Calculated properties

| Compound | Symmetry | Case | Theory | Net spin moment of the cell [μB] | Largest spin moment on one atom [μB] |
|---|---|---|---|---|---|
| CSiO4 | I41md | gallium atom occupying a carbon lattice site, 25% Ga | r2SCAN meta-GGA | 1 | 0.285 |